Simulation summary

At the r2SCAN+rVV10 level, C10H12CoNO7P (P-1) shows a N 2p orbital occupancy per atom of 2.8, a N 2p-band center vs. VBM (occupied states) of -6.45 eV, a H 1s orbital occupancy per atom of 0.6, a H 1s-band center vs. VBM (occupied states) of -7.58 eV, a Co 3d orbital occupancy per atom of 7.2 and a Co 3d-band center vs. VBM (occupied states) of -1.95 eV.

At the r²SCAN level, KCaCuF6 (Imma) shows a m_h* along c of 2.7 mₑ and a hole eff. mass (a direction) of 4.2 mₑ.

According to r²SCAN, La3Rh3Ga2 (Cmcm) has an abs. cross section per particle volume (small sphere in water, 400–700 nm) of 15 μm²/μm³ and an abs. cross section per particle volume (small sphere in water, 700–1350 nm) of 5.3 μm²/μm³.

At the r²SCAN level, Ti3VCo2 (P4/mmm) shows a ⟨q_Bader⟩(Ti) of 1.09 e, a ⟨q_Bader⟩(V) of -0.58 e and a ⟨q_Bader⟩(Co) of -1.34 e.